Si DB backed by three Si atoms near the Si(001)/SiO2 interface, interface model 3, 0.8 Å into the Si from interface 2, total charge 0, reaction: Si• + H2 → Si-H + H
functional: HISS
remark: one path at one site in one model; the end is hardly a minimum; the same calculation in HSE06 missed its lab check
energy of the reaction-path end point relative to the neutral dangling bond and H2 at infinite separation: 1.27 eV

near-interface Ga dangling bond with three N back-bonds at Si3N4 on both polar faces of Al0.25Ga0.75N, 0.6 Å into the Al0.25Ga0.75N from interface 1, the metal face, (0001), of Al0.25Ga0.75N against Si3N4, total charge 0, reaction: Ga• + H2 → Ga-H + H
functional: r2SCAN
remark: one path at one site in one model; the released atom ends up bonded, not free; an end point may not be fully relaxed; not checked against measurements
energy of the reaction-path end point relative to the neutral dangling bond and H2 at infinite separation: 0.96 eV
reaction energy ΔEr with non-interacting reactants and non-interacting products: 1.13 eV

threefold-coordinated C atom (Si_3≡C•) near the interface of SiO2 on polar 4H-SiC faces, 0.8 Å into the 4H-SiC from interface 2, the C face, (000-1), of 4H-SiC against SiO2, total charge 0, reaction: C• + H2 → C-H + H
functional: HISS
remark: one path at one site in one model; the products have a lower arrangement; the same calculation in HSE06 missed its lab check
energy of the reaction-path end point relative to the neutral dangling bond and H2 at infinite separation: 0.38 eV